First-principles data

cubic SrEuNiWO$_6$ (F$\bar{4}$3m, #216)
functional: r2SCAN+U
m$_e$*: 3.30 m_e